* gaseous Ti(OMe)4(AsH3), name: (arsine)tetramethoxotitanium: ωB97M-V//ωB97X-D3(BJ) As 4p character of the orbital vacated on vertical ionization 47 %, O 2p character of the orbital vacated on vertical ionization 25 %, H 1s character of the orbital vacated on vertical ionization 12 %, As 4s character of the orbital vacated on vertical ionization 12 %, r_rms (ionized orbital, vertical ionization) 2.2 Å